DFT results

Calculations on a neutral Co monovacancy in FeCoAs$_4$ (P2/m) (24-site supercell, all Δμ = 0 relative to the elemental phases) with HSE06 (remark: doubtful: it includes the strain energy of another functional's geometry) yield a ΔE$_f$ of 3.02 eV.